Computed values

Q: What does DFT-PBE give for Nb3Ti2HfN6 (No. 12) ([001] axis strained uniaxially by +1%)?
A: The N(E) within ~0.4 eV of E_F is 0.420 states/eV per atom.

Q: What does DFT-PBEsol give for Al9Cu2Ni2Ti2 (No. 156) ([0001]–[11-20] shear strain: +2.25%)?
A: The N(E) within ~0.4 eV of E_F is 0.472 states/eV per atom, the energy relative to the unstrained structure is 1.570 meV per atom and the shear stress τ is 1.465 GPa.

Q: What does DFT (LDA) give for Pt4Se7Te (No. 8)?
A: The N(E) within ~0.4 eV of E_F is 0.294 states/eV per atom.

Q: What does rev-vdW-DF2 give for Pt4S3Se5 (No. 156) ((0001) in-plane biaxial strain of -1.2%)?
A: The N(E) within ~0.4 eV of E_F is 0.235 states/eV per atom, the energy relative to the unstrained structure is 2.868 meV per atom and the average of the two in-plane principal stresses (tension taken as positive) is -2.001 GPa.

Task: estimate the WC result for Ta3SnS6 (P63/mcm).
Answer: N(E) within ~0.4 eV of E_F 0.258 states/eV per atom

Q: What does DFT-PBEsol give for Ni4Co3Si4 (No. 156)?
A: The N(E) within ~0.4 eV of E_F is 0.747 states/eV per atom.

Task: estimate the PBE+D3(BJ) result for Sc2TeSe (No. 156) ([1-100] axis strained uniaxially by -2.25%).
Answer: N(E) within ~0.4 eV of E_F 0.592 states/eV per atom, energy relative to the unstrained structure 3.014 meV per atom and tension-positive uniaxial stress -1.778 GPa

Task: estimate the DFT-PBEsol result for TaMnFe (Amm2) (-3% uniaxial strain along [100], other dimensions held).
Answer: N(E) within ~0.4 eV of E_F 1.277 states/eV per atom, spin polarisation near the Fermi level -1.23 %, highest spin moment of any atom 0.301 μ_B, energy relative to the unstrained structure 16.74 meV per atom and tension-positive uniaxial stress -14.70 GPa

Task: estimate the DFT-PBE result for Ta3AlC2 (P63/mmc) (+1.5% uniaxial strain along [0001]).
Answer: N(E) within ~0.4 eV of E_F 0.177 states/eV per atom

Q: What does PBE+D3(BJ) give for TaMo3S8 (P-6m2) (-1.5% biaxial strain in the (0001) plane)?
A: The N(E) within ~0.4 eV of E_F is 0.174 states/eV per atom, the energy relative to the unstrained structure is 7.397 meV per atom and the average of the two in-plane principal stresses (tension taken as positive) is -4.457 GPa.

Q: What does DFT-PBE give for TaAsCl (P-6m2) (P-6m2 order with 0% unlike pairs)?
A: The N(E) within ~0.4 eV of E_F is 0.494 states/eV per atom.

Q: What does DFT-PBE give for Nb2AsP (No. 8) ([100] axis strained uniaxially by -1.5%)?
A: The N(E) within ~0.4 eV of E_F is 0.287 states/eV per atom.

Q: What does r2SCAN+rVV10 give for TaFeSe4 (No. 187) (spin-paired calculation)?
A: The N(E) within ~0.4 eV of E_F is 0.776 states/eV per atom and the energy relative to the ferromagnetically initialized state is 541.0 meV per Fe atom.

Q: What does DFT-PBEsol give for VZrHfN3 (No. 164) (P-3m1 ordering, 0% unlike pairs)?
A: The N(E) within ~0.4 eV of E_F is 0.528 states/eV per atom.

Q: What does DFT (r2SCAN) give for NiCoFe2 (No. 123) ([001]–[100] shear strain: +4.5%)?
A: The N(E) within ~0.4 eV of E_F is 0.710 states/eV per atom, the spin polarisation near the Fermi level is -64.67 % and the highest spin moment of any atom is 3.182 μ_B.

Q: What does PW91 give for W5ZrN6 (No. 162) ([1-100] axis strained uniaxially by +0.5%)?
A: The N(E) within ~0.4 eV of E_F is 0.436 states/eV per atom.